## Al2O3, O recoil, corundum structure, bonded to 4 Al, 190-atom cell at 0 K, kicked along [-0.57 1 -0.43 -0.25], 48° from pointing at a bonded neighbour, on a line that passes 1.1 Å from the O atom 4.5 Å ahead, one trajectory after a recoil of 32.6 eV
HSE06 on r²SCAN geometries results
remark: not checked against measurements
energy stored in the relaxed damage: 11.11 eV

## MgO (Fm-3m, cubic), Mg recoil, bonded to 6 O, 184-atom cell at 0 K, kicked along [0.39 -0.47 -1], 32° from pointing at a bonded neighbour, on a line that passes 1.1 Å from the O atom 1.8 Å ahead, one trajectory after a recoil of 61.6 eV
HSE06 on r²SCAN geometries results
remark: not checked against measurements
energy stored in the relaxed damage: 9.29 eV

## AlN (P63mc, hexagonal), N recoil, wurtzite structure, bonded to 4 Al, 192-atom cell at 0 K, kicked about 3° off [000-1], 3° from pointing at a bonded neighbour, on a line that passes 0.1 Å from the Al atom 1.9 Å ahead, one trajectory after a recoil of 117 eV
PBEsol on r²SCAN geometries results
remark: not checked against measurements
energy stored in the relaxed damage: 11.41 eV

## C (Fd-3m, cubic), C recoil, bonded to 4 C, 184-atom cell at 0 K, kicked along [-1 0.19 0], 47° from pointing at a bonded neighbour, on a line that passes 0.7 Å from the C atom 3.5 Å ahead
r²SCAN molecular dynamics results
remark: not checked against measurements; run without spin, though a magnetic state lies lower
energy stored in the relaxed damage (after a recoil of 35.7 eV): 18.77 eV

## HfO2, O recoil, monoclinic baddeleyite structure, axes a < b < c, β = 99°, bonded to 4 Hf, 192-atom cell at 0 K, kicked along [0.99 -1 -0.94], 71° from pointing at a bonded neighbour, on a line that passes 0.1 Å from the O atom 3.6 Å ahead, one trajectory after a recoil of 14.3 eV
r²SCAN results
remark: not checked against measurements
energy stored in the relaxed damage: 5.01 eV

## Si3N4, N recoil, β-Si3N4 structure, on a threefold axis, bonded to 3 Si, 182-atom cell at 0 K, kicked about 3° off [11-20], 22° from pointing at a bonded neighbour, on a line that passes 0.2 Å from the N atom 4.8 Å ahead
r²SCAN molecular dynamics results
remark: not checked against measurements
energy stored in the relaxed damage (after a recoil of 32.6 eV): 9.69 eV
energy stored in the relaxed damage (after a recoil of 35.7 eV): 9.69 eV

## GaAs (F-43m, cubic), As recoil, bonded to 4 Ga, 144-atom cell at 0 K, kicked about 3° off [-1-1-1], 3° from pointing at a bonded neighbour, on a line that passes 0.1 Å from the Ga atom 2.5 Å ahead
r²SCAN molecular dynamics results
remark: not checked against measurements
energy stored in the relaxed damage (after a recoil of 10.9 eV): 5.29 eV
energy stored in the relaxed damage (after a recoil of 11.9 eV): 5.30 eV

## Si2N2O, O recoil, sinoite structure, axes c < b < a, bonded to 2 Si, 200-atom cell at 0 K, kicked along [0.31 -1 -0.4], 80° from pointing at a bonded neighbour, on a line that passes 0.8 Å from the N atom 4.1 Å ahead, one trajectory after a recoil of 13.1 eV
HSE06 on r²SCAN geometries results
remark: not checked against measurements
energy stored in the relaxed damage: 7.32 eV

## SiGe (F-43m, cubic), Si recoil, bonded to 4 Ge, 144-atom cell at 0 K, kicked along [0.27 -0.77 1], 48° from pointing at a bonded neighbour, on a line that passes 1.0 Å from the Si atom 3.8 Å ahead
r²SCAN molecular dynamics results
remark: not checked against measurements
energy stored in the relaxed damage (after a recoil of 11.9 eV): 7.02 eV

## Ge (Fd-3m, cubic), Ge recoil, bonded to 4 Ge, 144-atom cell at 0 K, kicked about 3° off [110], 37° from pointing at a bonded neighbour, on a line that passes 0.2 Å from the Ge atom 4.0 Å ahead, one trajectory after a recoil of 32.6 eV
PBEsol on r²SCAN geometries results
remark: not checked against measurements
energy stored in the relaxed damage: 4.60 eV

## SiC (P63mc, hexagonal), C recoil, 4H polytype, on one of the polytype's inequivalent sites, bonded to 4 Si, 192-atom cell at 0 K, kicked along [-0.03 -0.97 1 0.8], 57° from pointing at a bonded neighbour, on a line that passes 1.6 Å from the Si atom 4.1 Å ahead, one trajectory after a recoil of 22.6 eV
HSE06 on r²SCAN geometries results
remark: not checked against measurements
energy stored in the relaxed damage: 11.69 eV

## SiO2, Si recoil, α-quartz structure, bonded to 4 O, 180-atom cell at 0 K, kicked along [-0.76 1 -0.24 0.7], 9° from pointing at a bonded neighbour, on a line that passes 0.2 Å from the O atom 1.6 Å ahead
r²SCAN molecular dynamics results
remark: not checked against measurements
energy stored in the relaxed damage (after a recoil of 29.7 eV): 8.96 eV